Computed values

With optB86b-vdW, we obtain for Pd5SnAs2 (space group Immm) (on the lattice of Ni5SnAs2) a DOS within ~0.2 eV of E_F of 0.387 states/eV per atom.

Calculations on Li5CoSeO2 (space group P4/mmm) with PBEsol yield a magnetic moment per atom of 0.2 Bohr magnetons per atom.

Calculations on In3GaAs2Sb2 (space group Pmm2) with PET-MAD-S 1.6 (machine-learned potential) yield a bulk modulus K of 50 GPa.

With r2SCAN, we obtain for Ti2Co (space group I4/mmm) (+1.2% uniaxial strain along [110]) a DOS within ~0.2 eV of E_F of 0.770 states/eV per atom, an average Fermi velocity of 3.359 10⁵ m/s, a spin polarisation near the Fermi level of 3.36 %, a maximum atom-resolved spin moment of 1.253 μB, a total energy per atom referenced to zero strain of 0.836 meV atom⁻¹ and a uniaxial stress (+ tensile, − compressive) of 2.072 GPa.

With r2SCAN, we obtain for AsHf2KO6 (space group No. 38) (external pressure of 9 GPa) a V/N of 13 Å3/atom.

With revTPSS, we obtain for HfO2 (space group Pnma) an electron effective mass of 0.66 m₀.

With HLE16, we obtain for C24H56BiI9N4 (space group No. 2) (remark: doubtful: the cell may not be fully relaxed) a hole effective mass m_h* harmonically averaged over directions of 4.585 m₀.

Calculations on the Ti-Tc-Pt-Al compound TiTcPtAl (space group No. 216) with r2SCAN yield an arithmetic mean of the Voigt and Reuss shear moduli of 126.3 GPa, a Young's modulus (Voigt–Reuss–Hill average) of 318.7 GPa, an elastic modulus C11 of 400.0 GPa, an elastic modulus C12 of 135.0 GPa and an elastic modulus C44 of 122.2 GPa.

With r2SCAN-L, we obtain for Sn2C3 (tin carbide) (space group No. 44) a DOS within ~0.2 eV of E_F of 0.227 states/eV per atom.

With r2SCAN, we obtain for Rb4OsO4 (rubidium osmium oxide) (space group No. 12) a V/N of 22 Å3/atom.

Calculations on TaTi2C2 (tantalum titanium carbide) (space group No. 194) with PBEsol yield a V/N of 12 Å3/atom.

Calculations on MnFe2Pt2Pd (space group P4/mmm) with AM05 yield a V/N of 14 Å3/atom.